First-principles data

Within PET-OMat-S (machine-learned potential), CaHfPt10 in P6/mmm (remark: without LO-TO splitting) is found to have a highest zone-center phonon of 257 cm⁻¹.